Computed values

RuIrGeSi (P4mm), +1% biaxial strain in the (001) plane, other dimensions held by LDA => computed band gap 0.00 eV
SbCoO₃ (Pnma) by PBE+U => V/N 11.7 A^3/atom
InGaN₂ (P3m1), at 3 GPa by GGA-PBEsol (remark: without LO-TO splitting) => top zone-centre optical mode 663 cm^-1
Mg₂PbPBr₃ (P4/mmm) by GGA-PBEsol => computed band gap 0.00 eV
C, 2D sheet by LAK (remark: without LO-TO splitting) => top zone-centre optical mode 1606 cm^-1
Cd3FeC4O12 (P-1) by PBE+U => V/N 11.6 A^3/atom
MoSeTe, 2D sheet by GGA-PBEsol (remark: doubtful) => ionization potential 5.54 eV
Cs₂SnI₆ double perovskite, +1% biaxial strain in the (110) plane, other dimensions held by HSE06@PBE => computed band gap 1.01 eV
Hf₃NbN₄ (Cmmm) by PET-OMAD-S (machine-learned potential) => lowest Γ-point phonon frequency excluding acoustic modes (imaginary reported as negative) 29.90 cm^-1
Ge₂SSe₃ (C2), -1.6% uniaxial strain along [001] by GGA-PBE => strain energy per atom 0.469 meV/atom, uniaxial stress (+ tensile, − compressive) -0.327 GPa
TaSiC₂ (P3m1) by r²SCAN => density of states within about 0.4 eV of the Fermi energy 0.167 states/eV per atom
MnFe₂PtNi₈ (Pmmm) by LDA => theoretical density 10.67 g cm⁻³, avg. NN distance rNN 2.437 Å, lattice parameter a 3.508 Å, cell length b 3.515 Å, lattice constant c 10.49 Å, mean bond length between the Pt site and its 12 nearest neighbours 2.527 Å